Simulation summary

formula; symmetry; case; functional; remark; net magnetic moment of the simulation cell (spin only) [μ_B]; maximum spin magnetic moment on a single atom [μ_B]
scheelite-type HfGeO4; -; Co_Ge, substitution level 1/8; r²SCAN+rVV10; -; 5; 3.136
RhInNa2O4; P2/m; Cd_In, substitution level 1/4; r²SCAN+D3(BJ)-ATM; -; 1; 0.157
Al4In3ScN8; P3m1; Cd_Al (site 2 of 4), 25% Cd-doped; DD-r²SCANH; doubtful; 0.359; 0.206
InScS3; Cc; Sb_S (next to 2 In and 1 Sc), substitution level 1/18; DFT-LDA; -; 0.943; 0.220
LiNbO3-type SnZnO3; R3c; Ag_Zn, substitution level 1/8; r2SCAN meta-GGA; -; 0.999; 0.417
beta-MoMgO4; C2/m; Ti_Mg (site 2 of 2), substitution level 1/4; optB88-vdW; -; 2; 0.758
Ni5O8; C2/m; neutral V_O (site 1 of 3), 26 atoms per supercell; r2SCAN meta-GGA; not the ground state; 7.927; 1.591
Rb2CN2; C2/m; neutral V_Rb, 35 atoms per supercell; DFT (PBEsol); -; 1; 0.043